DFT results

Crystal & Space group & Method & low-frequency dielectric constant \\
\hline
CsHgS2Tl & P2/c, #13 & PBEsol & 11.2 \\
Li3YSc2S3Te3 & P31m & r²SCAN & 13.5 \\